First-principles data

crystal; space group; case; functional; remark; result
Sc₂Pd₂Pb; P4/mbm; +3% (110) biaxial strain; HSE03; -; theoretical band gap 0.00 eV
Na2InBiBr6; R3; -; HSE06; -; formation energy -1.20 eV per atom
Ba3Cu4Sb4; C2/m; at 2 GPa; BEEF-vdW; -; density of states within about 0.4 eV of the Fermi level 0.241 states/eV per atom
Mg4CrSTe4; I-4; -; PET-OMat-S (machine-learned potential); doubtful: it relaxed to a cell whose proportions differ from the given one's by over 8%; lowest optical phonon at the zone centre (negative if imaginary) 48.53 cm⁻¹